Simulation summary

hydroxylated monoclinic ZrO2(-111), with 4.5 bridging OH per nm², carrying the product of O-H* + MoOF4 → O-MoOF3* + HF, H2 adsorbed, lateral cell area 1.33 nm², under 10 Pa of gas; transition-state theory on r2SCAN+rVV10 (remark: not checked against measurements; includes a rearrangement of the surface); log10 of the equilibrium site occupancy (fraction of sites) by the intact molecule at 250 °C, neglecting reactions: -9.1
clean NiAl (110) facet, tetrakis(ethylmethylamido)hafnium adsorbed, lateral cell area 0.92 nm², under 10 Pa of gas; transition-state theory on r2SCAN+rVV10 (remark: not checked against measurements; crowded by its periodic images); log10 of the equilibrium site occupancy (fraction of sites) by the intact molecule at 250 °C, neglecting reactions: -0.1
Ru (0001), bare, RuO4 adsorbed on a full inhibitor layer of butyltrihydroxysilane (bound by Si(nBu)(OH)3 → SiC4H11O3* + ½ H2; 5.1 per nm²), less one molecule per cell,, supercell area of 1.57 nm²; r2SCAN+rVV10 (remark: the adsorbed precursor is ionized, so this holds only at about one per cell; the reference layer relaxed to a lower form); nearest-neighbor distance from the molecule's Ru to inhibitor H: 2.87 angstrom; height of the precursor Ru atom above the topmost heavy atom of the undisturbed layer: -0.1 angstrom; net QTAIM (Bader) charge of the adsorbed species: -0.63 e
amorphous Si2N2O with surface coverages of 1.7 nm⁻² for NH2, 3.4 nm⁻² for OH and 3.4 nm⁻² for NH, reaction O-[C3H9Si]* + Ru(EtCp)2 → O-Ru(EtCp)* + [C3H9Si]EtCp (Ru(EtCp)2 = bis(ethylcyclopentadienyl)ruthenium) at a full inhibitor layer of (dimethylamino)trimethylsilane (bound by SiMe3(NMe2) + H* → SiC3H9* + C2H7N; 2.5 per nm²), less one molecule per cell,, supercell area of 1.18 nm²; ωB97M-V//r2SCAN+rVV10 (remark: not checked against measurements; a higher saddle may lie on the way; from a constrained structure, not a true saddle; its edge-sharing tetrahedra may be unusually reactive; one patch of a glass that a learned potential made; the slab has a lower form); ΔE_TS (vs. separated reactants): 3.48 eV; activation energy from the adsorbed state: 4.40 eV